Task: estimate the GGA-PBE result for Pt4Pd2Si3 in Amm2.
Answer: cell parameter a 3.572 Å, lattice constant b 11.02 Å, c 6.732 Å, crystal density 13.51 g/cm3, average nearest-neighbor distance 2.458 Å and minimum distance from Si to its nearest neighbors 2.393 Å

Task: estimate the PET-OMAD-S (machine-learned potential) result for monoclinic ordered In0.375Ga0.625Sb in Pm (remark: without LO-TO splitting).
Answer: highest Γ-point phonon frequency 209 cm-1